We ran PET-OMAD-S (machine-learned potential) on In₄NP₃ [Amm2] and found that its E_f is -0.05 eV/atom.